r2SCAN+rVV10 on rev-vdW-DF2 geometries gives an ordered monolayer of the carboxylic acid C12H24O2 (R-COOH → RCOO* + ½ H2, R = undecyl) on unmodified rhodium (111) (4.6 molecules per nm², 2 per cell) (remark: not checked against measurements) a ΔE_rxn per molecule (vs uncoated surface + gas, negative if favourable) of -1.89 eV and a work function of the surface without the monolayer of 5.25 eV.